{"compound": "Zr5Ga2Bi", "space_group": "I4/mcm, No. 140", "method": "r2SCAN", "Zr 4d partial density of states at the Fermi level per eV per Zr atom": 1.26, "Ga 4s partial density of states at the Fermi level per eV per Ga atom": 0.016, "Ga 4p partial density of states at the Fermi level per eV per Ga atom": 0.24, "Bi 6s partial density of states at the Fermi level per eV per Bi atom": 0.009, "Bi 6p partial density of states at the Fermi level per eV per Bi atom": 0.069}
{"compound": "AgAuO2", "space_group": "C2/m, No. 12", "method": "r2SCAN+rVV10 shifted to the HSE06 gap", "zero-frequency electronic refractive index": 2.86, "high-frequency dielectric constant ε_∞": 8.16, "index of refraction at 589 nm": 3.01, "Δn (long-wavelength limit)": 0.905, "optical birefringence at 589 nm": 1.120, "threshold energy for direct absorption of 1 per micrometer [eV]": 1.52}
{"compound": "La3CuGa3Ge2", "space_group": "P-62m, No. 189", "method": "r2SCAN", "CIE L*": 82, "CIE a*": -1, "colour coordinate b*": 5, "chroma in the CIE L*a*b* colour space": 5}
{"compound": "KLi6PtO6", "space_group": "R-3m, No. 166", "method": "r2SCAN", "volume per atom [Å³ per atom]": 10}
{"compound": "Cr2Rh6Pd", "space_group": "C2/m", "method": "r2SCAN", "mean Cr Bader volume [Å^3]": 9.9, "mean Rh Bader volume [Å^3]": 15.0, "mean Pd Bader volume [Å^3]": 15.1}
{"compound": "Sr2VWO6", "space_group": "C2/m, No. 12", "method": "r2SCAN+U", "elastic constant C44 [GPa]": 70.9, "elastic constant C55 [GPa]": 78.0, "elastic constant C66 [GPa]": 60.6, "elastic constant C15 [GPa]": 2.2, "elastic constant C25 [GPa]": -5.1, "elastic constant C35 [GPa]": 0.5}
{"compound": "CaNb6Sn6", "space_group": "P6/mmm", "method": "r2SCAN", "⟨q_Bader⟩(Ca) [e]": 1.32, "⟨q_Bader⟩(Nb) [e]": 0.50, "⟨q_Bader⟩(Sn) [e]": -0.72}
{"compound": "FeNi9Pt2", "space_group": "P4/mmm, No. 123", "method": "r2SCAN", "local magnetic moment on Fe [μB]": 3.16, "local magnetic moment on Pt [μB]": 0.31}
{"compound": "Ba4YPt3O12", "space_group": "C2/m, No. 12", "method": "r2SCAN", "remark": "metallic, and in good metals electrons carry most of the heat", "Pugh ratio (K/G)": 2.75, "longitudinal speed of sound [km s⁻¹]": 4.57, "v_t [km s⁻¹]": 2.26, "average sound velocity [km s⁻¹]": 2.54, "Debye characteristic temperature [K]": 306, "minimum lattice thermal conductivity [W m⁻¹ K⁻¹]": 0.83}
{"compound": "Ni9Pt2Ge", "space_group": "P4/mmm, No. 123", "method": "r2SCAN", "calculated energy gap including spin-orbit interaction [eV]": 0.00}
{"compound": "ZrAu6Zn5", "space_group": "Cmmm, No. 65", "method": "r2SCAN", "energy width ΔE of the hyperbolic window [eV]": 0.00, "mean imaginary dielectric constant ε₂ due to interband transitions at wavelengths of 800 to 2500 nm": 57}
{"compound": "Rb3Be2PaO6", "space_group": "P-3m1, No. 164", "method": "r2SCAN", "energy above hull (E_hull) [meV atom⁻¹]": 36, "cohesive energy (E_coh) [eV/atom]": 5.48, "ρ [g cm⁻³]": 4.84, "formation enthalpy with spin-orbit coupling [eV/atom]": -2.716}
{"compound": "Y2RhZn", "space_group": "P4/mmm, No. 123", "method": "r2SCAN", "mean Y Bader volume [Å^3]": 16.0, "mean Rh Bader volume [Å^3]": 27.5, "mean Zn Bader volume [Å^3]": 25.7}
{"compound": "LaRuZnGa2", "space_group": "P4/mmm", "method": "r2SCAN", "bulk modulus B [GPa]": 98}
{"compound": "RhIn3", "space_group": "Cmcm", "method": "r2SCAN", "wavelength at the reflectance minimum [nm]": 610, "R_min at the reflectivity dip [%]": 53}
{"compound": "CeCuGe", "space_group": "P63/mmc, No. 194", "method": "r2SCAN", "wavelength at the reflectance minimum [nm]": 410, "R_min at the reflectivity dip [%]": 36}